Computed values

Na1 Rh2 Si2 in #139
functional: GGA-PBEsol
room-temperature resistivity: 18.4 μΩ·cm